Simulation summary

formula	space group	system	functional	remark	result
La3RhPt2Sn3	P-62m	-	r2SCAN	-	density of states within about 0.2 eV of the Fermi level 0.328 states/eV per atom
V5Al2 (001) surface	C2/m, no. 12	thickness t = 19.9 Å	PBEsol	-	density of states within about 0.2 eV of the Fermi level 1.225 states/eV per atom
MgAuP	P3m1, no. 156	-	vdW-DF3-opt1	-	density of states within about 0.2 eV of the Fermi level 0.200 states/eV per atom
Rb3Bi	-	(110) slab, roughly 10 Å in thickness, outermost Rb sites occupied by Na	PBEsol	-	density of states within about 0.2 eV of the Fermi level 0.569 states/eV per atom
YTiF6 (001) surface	Fm-3m, no. 225	thickness t = 4.1 Å	PBEsol	-	density of states within about 0.2 eV of the Fermi level 0.584 states/eV per atom; spin polarisation near the Fermi level 99.87 %; largest spin moment on one atom 0.533 μB
MgZnIn (11-20) surface	P-6m2, no. 187	thickness t = 6.9 Å	PBEsol	doubtful	density of states within about 0.2 eV of the Fermi level 0.466 states/eV per atom
Ti3Nb3GeSi2	-	(10-10) film, about 12 Å thick (on the ordered crystal's own axes)	r2SCAN	-	density of states within about 0.2 eV of the Fermi level 0.793 states/eV per atom
U2Ni2Sn	P4/mbm, no. 127	-	LDA	-	density of states within about 0.2 eV of the Fermi level 1.885 states/eV per atom; spin polarisation near the Fermi level 44.17 %; largest spin moment on one atom 0.618 μB
Ru2Ir2CuAl3 (11-20) surface	R-3m, no. 166	thickness t = 4.2 Å	r2SCAN	-	density of states within about 0.2 eV of the Fermi level 1.075 states/eV per atom
TaRuRhGe (100) surface	I-4m2, no. 119	thickness t = 8.0 Å	PBEsol	-	density of states within about 0.2 eV of the Fermi level 0.736 states/eV per atom
CaMgCu (110) surface	P21/c, no. 14	thickness t = 8.3 Å	r2SCAN	-	density of states within about 0.2 eV of the Fermi level 0.559 states/eV per atom
Mn3B4	Immm	(100) surface, 7.3 Å film	HSE03	-	density of states within about 0.2 eV of the Fermi level 0.257 states/eV per atom; spin polarisation near the Fermi level -26.18 %; largest spin moment on one atom 3.676 μB
Nb2CSb (11-20) surface	R-3m, no. 166	thickness t = 9.8 Å	HSE06	-	density of states within about 0.2 eV of the Fermi level 0.465 states/eV per atom
La2Y3 (0001) surface	R-3m, no. 166	thickness t = 14.5 Å	HSE06	-	density of states within about 0.2 eV of the Fermi level 1.542 states/eV per atom
Pd4NiIn5 (110) surface	P4/mmm, no. 123	thickness t = 9.1 Å	r2SCAN+rVV10	-	density of states within about 0.2 eV of the Fermi level 0.383 states/eV per atom
ordered Hf0.5Zr0.5B2 (11-20) surface	P6/mmm, no. 191	thickness t = 4.7 Å	BEEF-vdW	-	density of states within about 0.2 eV of the Fermi level 0.403 states/eV per atom